First-principles data

With PBEsol, we obtain for VNi2Zn3 in P4/mmm an atomic volume of 12.0 Å3/atom. With r2SCAN+D3(BJ)-ATM, we obtain for NbSbTaZr in I4/mmm a calculated VBM–CBM gap of 0.00 eV. Calculations on Co₃GeSi in Cmcm ((001) plane strained biaxially by -1.6%) with AM05 yield a net magnetization of 0.25 μB per atom. Calculations on Ca5MgTe5S in Cm with r2SCAN yield an atomic volume of 30.1 Å3/atom.